First-principles data

With PBE, we obtain for tetragonal ordered Sn₀.₂₅Si₀.₇₅ (P-4m2) (using the GeSi₃ cell parameters) (remark: doubtful) a DOS within ~0.2 eV of EF of 0.023 states/eV per atom.
Calculations on SiGe (Imm2) with PBEsol yield a bulk modulus B of 74 GPa.
Calculations on cubic ordered Sr₀.₂₅Ca₀.₇₅O (Pm-3m) with PET-OMAD-S (machine-learned potential) yield a mean atomic volume of 14.4 Å³ per atom.
With HSE06, we obtain for zinc-blende cadmium selenide (at p = 3 GPa) a computed VBM–CBM gap of 1.36 eV. In the lab, CdSe (sphalerite, F-43m) at ambient pressure shows a band gap of 1.7 eV (300 K, direct).
Calculations on tetragonal AlB₂N₂P (I-4m2) (-2.4% strain applied along the [100] axis) with r2SCAN yield a direction-averaged hole mass mh (harmonic mean) of 0.350 mₑ.
With LDA, we obtain for B1 lead sulphide a Voigt–Reuss–Hill shear modulus of 34.89 GPa, a VRH Young's modulus of 88.81 GPa, a C11 of 163.4 GPa, a C12 of 15.95 GPa, a C44 of 20.03 GPa and a Poisson's ratio from the Hill-averaged bulk and shear moduli of 0.273. Measurements on it find a shear modulus of 33 GPa (cubic, polycrystal, 293 K, isotropic average from single-crystal data), a Young's modulus of 70.2 GPa (rock salt, ultrasonic sound velocity), a C11 of 127 GPa (galena, single crystal, 298 K), a C12 of 28.9 GPa (galena, 298 K), a C44 of 24.8 GPa (cubic) and a Poisson's ratio of 0.28 (galena, isotropic mean value for mineral).
With PBEsol, we obtain for hexagonal molybdenum phosphide (at p = 2 GPa) a (V − V0)/V0 of -0.839 %.
Calculations on cubic BAs (F-43m) (+4.5% uniaxial strain along [111], other dimensions held) with PBE+D3(BJ) yield a direction-averaged hole mass mh (harmonic mean) of 0.242 mₑ, an elastic strain energy of 27.02 meV/atom and an applied uniaxial stress (σ > 0 for tension) of 13.60 GPa.
Calculations on CsCl-type YZn (-1.5% strain applied along the [001] axis) with MACE-MPA-0 (machine-learned potential) yield an elastic strain energy of 0.926 meV/atom and an applied uniaxial stress (σ > 0 for tension) of -0.847 GPa.
Calculations on tetragonal ordered Cd₀.₅Zn₀.₅S (P-4m2) with r2SCAN yield a mean atomic volume of 22.3 Å³ per atom.
With PBEsol, we obtain for tetragonal TaAgCo₂ (P4/mmm) a ΔEf of 0.04 eV atom⁻¹.
Calculations on orthorhombic Ru₂CuAl (Pmm2) with PW91 yield a DOS within ~0.2 eV of EF of 0.929 states/eV per atom and an average vF of 2.849 10⁵ m/s.